Calculations on Sr/1H-NbS2 monolayer with one upper-face S monovacancy (one Sr atom, no substrate) with r²SCAN+rVV10 on rev-vdW-DF2 geometries (remark: this method missed its lab check; noisy, as this method makes the sheet falsely magnetic) yield an ETS (through-sheet penetration, free atom = 0) of 0.29 eV and an energy difference between the penetration transition state and an adatom on the pristine sheet, positive if the transition state is higher of 5.61 eV.
Calculations on the oxygen–zirconium complex (O_{i}–Zr_{Hf}) in ferroelectric orthorhombic HfO2 (net charge 0, oxygen site of coordination number 3, defect symmetry C1) with PBEsol at r²SCAN's lattice yield an oxygen–oxygen bond distance in the defect centre of 1.448 Å.